First-principles data

Formula & System & Method & Remark & Result \\
\hline
C_Si associated with H near the interface between SiO$_2$ and Si(001), model 3 & 3.6 Å deep in Si, measured from interface 1 & TASK & one site in one model; the same calculation in HSE06 missed its lab check & transition level above valence band of Si (0/-1) 0.66 eV \\
H interstitial close to the Si(111)/Si$_3$N$_4$ interface & 0.9 Å inside a-Si$_3$N$_4$ from interface 1, N coordination number 1 (q = +1) and 1 (q = -1) & HSE & one site in one model; a metastable level; the H stays a proton, with its electrons on the stack's own atoms; this method missed its lab check & transition level above valence band of Si (0/-1) 1.02 eV; transition level below conduction band of Si (0/-1) 0.11 eV; transition level above valence band of amorphous Si3N4 (0/-1) 2.51 eV; transition level below conduction band of amorphous Si3N4 (0/-1) 1.94 eV \\
O_i near the interfaces of HfO$_2$ with a SiO$_2$ interlayer on Si(110) & 1.1 Å into the amorphous HfO2 from interface 3, the second interface of SiO2 with HfO2, bonded to 3 Hf + 1 O at charge 0, bonded to 2 Hf at charge -2 & HISS & one site in one model; one charge is only metastable; the same calculation in HSE06 missed its lab check & transition level above valence band of Si (0/-1) -0.32 eV \\